Computed values

formula & symmetry & case & theory & calculated bandgap energy [eV] & expt. \\
\hline
TlNO2 & P3121 & -1.2% biaxial strain in the (0001) plane & HSE06 & 3.1 & - \\
Pb3MgSnSe5 & R3m & - & HSE06 & 0.5 & - \\
Al4B3As7 & R3m & - & LDA & 0.7 & - \\
Ba$_{5}$S$_{2}$Se$_{2}$Te & No. 71 & - & M05 & 3.8 & - \\
BaCs$_{2}$F$_{2}$SrTe$_{2}$ & No. 99 & pressurized to 3 GPa & HSE06 & 1.9 & - \\
Y3PSb2 & P-3m1 & -0.75% biaxial strain in the (0001) plane & HSE06 & 0.0 & - \\
C$_{4}$H$_{6}$N$_{4}$O$_{3}$Se$_{2}$ & No. 2 & (100) plane strained biaxially by -0.8% & r2SCAN+D3(BJ) & 3.4 & - \\
CO$_{2}$ (carbon dioxide) & No. 136 & - & PBEsol0 & 9.0 & - \\
AlMn$_{4}$ & No. 87 & - & AM05 & 0.0 & - \\
Li$_{2}$SeTa$_{2}$Te$_{3}$ & No. 156 & - & LDA & 0.5 & - \\
RuB & P-6m2 & at 6 GPa & HSE12s & 0.0 & - \\
Cu2ZnGeSe4 & Pmn21 & - & SCAN0 & 1.8 & Cu2ZnGeSe4 (tetragonal): band gap 1.63 eV \\